NaZnP in P4/nmm, No. 129 by DFT-HSE06 → calculated band gap 1.77 eV
Ag₂HgSnTe₂S₂ in C2, No. 5 by r2SCAN+rVV10 → density 6.29 g cm⁻³, energy relative to competing phases 59 meV/atom, cohesive energy 2.92 eV/atom